a-SiO2 with an OH site density of 4.1 sites/nm², reaction O-H* + Hf(NEtMe)4 → O-Hf(NEtMe)3* + HNEtMe (Hf(NEtMe)4 = tetrakis(ethylmethylamido)hafnium) at a full inhibitor layer of bis(dimethylamino)dimethylsilane (bound by SiMe2(NMe2)2 + H* → SiC4H12N* + C2H7N; 2.1 per nm²), 1.45 nm² cell by r2SCAN+rVV10 (remark: not checked against measurements; one patch of a glass that a learned potential made; the slab has a lower form) => ΔE, separated reactants → adsorbed products -0.90 eV, ΔE, separated reactants → separated products -0.74 eV